{"formula": "Ti4CN(100) surface", "sg": "Cmmm", "case": "7.1 Å film", "xc": "DFT (PBE)", "work function [eV]": 3.63}
{"formula": "IrNiSi2(010) surface", "sg": "Pmc21", "case": "11.9 Å film", "xc": "DFT (PBE)", "surface energy [J/m²]": 2.59}